Computed values

Q: What does r2SCAN+rVV10 give for a polar o-phase (Pca21) Hf$_{0.5}$Zr$_{0.5}$O$_2$ (010) film with 6 layers of metal ions and vacuum on both sides (clean slab, biaxial strain of -3%, polar axis along c, alternating Hf/Zr layers) (remark: not checked against measurements)?
A: The avg. bond length of surface O (CN = 2) is 2.02 Å, the average Bader charge of 2-fold coordinated surface O is -1.27 e, the avg. bond length of surface O (CN = 3) is 2.08 Å, the average Bader charge of 3-fold coordinated surface O is -1.31 e, the avg. bond length of surface O (CN = 4) is 2.19 Å and the average Bader charge of 4-fold coordinated surface O is -1.34 e.

Q: What does r2SCAN+rVV10 give for a free-standing (111) film of 8 cation layers cut from polar orthorhombic (Pca21) ZrO2 (polar axis c, bare) (remark: not checked against measurements)?
A: The average metal–oxygen bond distance for O bonded to 2 cations at the negatively poled surface is 2.00 Å, the average partial charge (Bader) of O with cation coordination number 2 at the negative polar surface is -1.25 e, the average metal–oxygen bond distance for O bonded to 3 cations at the negatively poled surface is 2.15 Å, the average partial charge (Bader) of O with cation coordination number 3 at the negative polar surface is -1.34 e, the average metal–oxygen bond distance for O bonded to 4 cations at the negatively poled surface is 2.21 Å and the average partial charge (Bader) of O with cation coordination number 4 at the negative polar surface is -1.34 e.

Task: estimate the r2SCAN+rVV10 result for a freestanding (010)-oriented monoclinic HfO$_2$ (P21/c) thin film with a thickness of 5 cation layers (before adsorption) (remark: not checked against measurements; it may have no barrier to the lower form; only metastable).
Answer: average metal–oxygen bond distance for O bonded to 2 cations on the side with the lower vacuum level 2.00 Å, mean Bader partial charge of O with cation coordination number 2 at the lower-vacuum-level termination -1.25 e, average metal–oxygen bond distance for O bonded to 3 cations on the side with the lower vacuum level 2.15 Å, mean Bader partial charge of O with cation coordination number 3 at the lower-vacuum-level termination -1.31 e, average metal–oxygen bond distance for O bonded to 4 cations on the side with the lower vacuum level 2.21 Å and mean Bader partial charge of O with cation coordination number 4 at the lower-vacuum-level termination -1.35 e